According to r2SCAN, Co5Ga [C2/m] has a net magnetization of 1.42 μB/atom.

According to HSE06, La2MgO4 [Cmce] has a net magnetization of 0.00 μB/atom.

According to r2SCAN, Cu2CdGeSe3S [Cm] has a net magnetization of 0.00 μB/atom.

At the r2SCAN level, Sr5NiPd3Zn [Cmc21] shows a net magnetization of 0.00 μB/atom.

According to HSE06, ilmenite-type MgGeO3 [R-3] has a net magnetization of 0.00 μB/atom.

According to r2SCAN, NiPtSi [P-62m] has a net magnetization of 0.00 μB/atom.

According to r2SCAN+U, NiCrO3(SeO4) [P21] has a net magnetization of 0.00 μB/atom.

According to r2SCAN, HfNiAs [R3m] has a net magnetization of 0.00 μB/atom.